Simulation summary

Task: estimate the HSE06+D3(BJ) result for C12H10Cl2CdN2O4 [P-1, #2].
Answer: average volume per atom 11.0 Å3/atom

Task: estimate the DFT (PBEsol) result for PuIn2 [Cmmm, #65] (+2.25% biaxial strain parallel to (100)) (remark: not the ground state).
Answer: average volume per atom 24.1 Å3/atom